DFT results

Task: estimate the RPBE//rev-vdW-DF2 result for AlClF2 adsorbed on Al-terminated NiAl(100) (remark: the same calculation in rev-vdW-DF2 missed its lab check on binding energies).
Answer: adsorption free energy in the harmonic approximation at 200 °C and 10 Pa -0.73 eV, adsorption free energy in the harmonic approximation at 300 °C and 10 Pa -0.47 eV and adsorption free energy in the harmonic approximation at 400 °C and 10 Pa -0.21 eV